Calculated properties

As2CuYb [P4/nmm, No. 129], (100) surface plane, slab thickness = 9.7 Å | PBEsol | near-Fermi-level density of states (DOS, window half-width ≈ 0.2 eV) 1.363 states/eV per atom
Cl2Mn2S [C2/m, No. 12], V_S^0, periodic cell with 30 atoms | optB88-vdW | total magnetic moment per cell 0.000 μ_B | maximum atom-resolved spin moment 4.451 μ_B
C3P2Ti5 [R-3m, No. 166], P_C^0 (site 2 of 2), periodic cell with 40 atoms | r2SCAN | near-Fermi-level density of states (DOS, window half-width ≈ 0.4 eV) 0.384 states/eV per atom
C2SiTi [P3m1, No. 156], B_Si, substitution level 1/9 | AM05 (remark: doubtful: it includes the strain energy of another functional's geometry) | substitution energy 3.0 eV
SSc2Zr [C2/m, No. 12] | MACE-MPA-0 (machine-learned potential) | incompressibility 89 GPa
SrPt4As6 [C2/c], S substituting for As (site 1 of 3), 1 in 24 | r2SCAN | unit-cell edge length a 8.653 Å | b lattice parameter 8.361 Å | lattice parameter c 12.02 Å | average distance from the dopant site to its 4 nearest neighbors 2.483 Å | relative change in volume per atom -0.148 %
HfMoN [P3m1, No. 156], V_Hf^0, periodic cell with 27 atoms | SCAN+rVV10 | near-Fermi-level density of states (DOS, window half-width ≈ 0.4 eV) 0.454 states/eV per atom
AuBiSr2 [P4/mmm, No. 123], Au_i^0, supercell size: 32 atoms, reference: pure elements | PBEsol | formation enthalpy -0.2 eV